DFT results

lanthanum rhodium iridium boride LaRh2IrB (space group P4/mmm, #123) by r2SCAN meta-GGA => abs. cross section per particle volume (small sphere in water, 400–700 nm) 12 μm²/μm³, abs. cross section per particle volume (small sphere in water, 700–1350 nm) 3.8 μm²/μm³